Simulation summary

formula	method	remark	adatom adsorption energy, E_ads = E(slab+atom) − E(slab) − E(atom) [eV]
one Ir atom adsorbed on the Cu(100) slab with an applied equibiaxial tensile strain of 1.5%	RPBE	the same calculation in r2SCAN+rVV10 missed its lab check on metal adatoms	-4.350
isolated Rh adatom on 2 ML of pseudomorphic Rh on Ru(0001)	r2SCAN+rVV10	this method missed its lab check on metal adatoms; the program warned about an electronic state; functionals disagree on its spin; the slab's magnetism may be an artefact; the added element's arrangement is assumed	-4.387
isolated Ru adatom on Co(0001) with 25% Zn in the top layer	r2SCAN+rVV10	this method missed its lab check on metal adatoms; the added element's arrangement is assumed	-4.901
Mo/GaN(10-10) (single adatom, bare surface)	PBEsol	the same calculation in r2SCAN+rVV10 missed its lab check on metal adatoms; the adatom is metastable, as it's lower once it enters or rearranges the surface	-3.341